DFT results

compound  space group  system  theory  remark  result  experiment
CoNiSb6  C2/m  +1% biaxial strain in the (001) plane  GGA-PBEsol  -  mean atomic volume 24.0 Å³/atom  -
P3Sn  R-3m  at 4 GPa  GGA-PBE  -  cell length a 7.373 Å; cell length c 10.11 Å; density 4.429 g/cc; average nearest-neighbor distance 2.339 Å; shortest P nearest-neighbour distance 2.236 Å; longest P–neighbour distance in the first coordination sphere 2.236 Å  P3Sn (R-3m) at ambient pressure: a = 7.367 Å (XRD), density 4.1 g/cm³ (273 K)
PdNi3  Cmmm  -  MACE-MPA-0 (machine-learned potential)  -  B_0 197 GPa  -
In8S3Se3Te2  Pm  -  PBEsol+D3(BJ)  -  electron band mass 0.09 m_0  -
GaSb  -  -  PET-OMat-S (machine-learned potential)  -  mean atomic volume 30.0 Å³/atom  -
ScGaN2  P3m1  on the lattice of InGaN2  GGA-PBE  -  calculated min. direct gap 1.931 eV  -
Ta2Zr  Fd-3m  -  vdW-DF-cx  -  mean density of states in a window of roughly ±0.2 eV centred on E_F 1.915 states/eV per atom  -
MgPb  P4/mmm  -  GGA-PBE  -  mean density of states in a window of roughly ±0.2 eV centred on E_F 0.449 states/eV per atom; mean Fermi velocity ⟨v_F⟩ 11.99 10⁵ m/s  -
hexagonal close-packed Tm  -  +3% biaxial strain in the (0001) plane, other dimensions held  GGA-PBE  -  total magnetic moment per atom 1.13 μ_B/atom  unstrained Tm (P63/mmc): saturation moment per atom 7.14 μB (extrapolated to 0 K)
stannite Cu2MnSnS4  I-42m  -  RPBE  -  mean atomic volume 21.9 Å³/atom  -
CoGe4NiPt2  Pm  -  vdW-DF-C09  -  mean density of states in a window of roughly ±0.2 eV centred on E_F 0.371 states/eV per atom  -
FeLiO4Pd2  C2/m  +2% biaxial strain in the (010) plane  GGA-PBE  -  calculated band gap E_g 0.00 eV  -
Co3Nb2Ta  P4/mmm  no spin  GGA-PBEsol  -  mean density of states in a window of roughly ±0.4 eV centred on E_F 1.074 states/eV per atom; relative energy (reference: run with ferromagnetic initial moments) -100.7 meV per Co atom  -
ReS2Se2W  Pm  -  PBE+D3(BJ)  -  mean density of states in a window of roughly ±0.4 eV centred on E_F 0.393 states/eV per atom  -
Ge4Ni3Pd  Pm  -  GGA-PBEsol  -  mean atomic volume 13.8 Å³/atom  -
rutile HfO2  -  -  DFT-LDA  -  average ε_∞ 4.650; mean long-wavelength refractive index 2.156; optical birefringence (extraordinary minus ordinary) 0.133  HfO2 (phase not stated): electronic permittivity 4 (from refractive index squared), refractive index 1.95 (infrared)
HfSnO4  Cmmm  -  MACE-MPA-0 (machine-learned potential)  -  mean atomic volume 12.7 Å³/atom  -
AsGaInN  P3m1  +2.4% biaxial strain in the (0001) plane, other dimensions held  PBE+D3  -  mean density of states in a window of roughly ±0.2 eV centred on E_F 0.300 states/eV per atom; mean Fermi velocity ⟨v_F⟩ 4.030 10⁵ m/s  -
K2ClBr  R-3m  +1.6% biaxial strain in the (0001) plane  GGA-PBE  -  cell length a 4.693 Å; cell length c 22.33 Å; density 2.264 g/cc; average nearest-neighbor distance 3.263 Å; shortest Br nearest-neighbour distance 3.337 Å; longest Br–neighbour distance in the first coordination sphere 3.337 Å  -
Al6Ni3PtRh2  Pmm2  -  r²SCAN  doubtful: it includes the strain energy of another functional's geometry  heat of formation -0.85 eV/atom  -
Cu4GaIn3O8  P2/m  at 3 GPa  GGA-PBEsol  -  mean atomic volume 12.7 Å³/atom  -
SrPbTi2O6  Imm2  -  SevenNet-0 (machine-learned potential)  -  lowest ω_opt(Γ) (< 0 if imaginary) -41.45 cm-1  -
RuCo2NiSi8  P4/mmm  -  MACE-MPA-0 (machine-learned potential)  -  mean atomic volume 13.6 Å³/atom  -
FeNa2O8S2  C2/c  -  PBE+U  -  largest atomic spin magnetic moment 3.780 μB  -
Ti2AgAl  P4/mmm  -  GGA-PBE  -  heat of formation -0.19 eV/atom  -
PbGe2SiO8  C2  +1% uniaxial strain along [100]  HSEsol  -  calculated min. direct gap 3.179 eV  -
MnHgTe2  R3m  -  DFT-LDA  not the ground state  heat of formation 0.00 eV/atom  -
kesterite Cu2GeTe4Zn  -  -0.8% biaxial strain in the (001) plane  MACE-MPA-0 (machine-learned potential)  -  mean atomic volume 28.2 Å³/atom  -
Al2As3Ga  I-4m2  +2% biaxial strain in the (001) plane  GGA-PBE  doubtful  static dielectric constant ε_0 13.8  -
FeMnO3  R3c  at 3 GPa  GGA-PBEsol  -  mean density of states in a window of roughly ±0.2 eV centred on E_F 0.585 states/eV per atom; spin polarization near the Fermi level -39.17 %; largest atomic spin magnetic moment 3.695 μB  -
Ba2LaO9Ti3  P-3m1  -  DFT-LDA  -  mean density of states in a window of roughly ±0.4 eV centred on E_F 0.195 states/eV per atom  -
Al2SeS  R3m  -  HSE  -  calculated min. direct gap 3.271 eV  -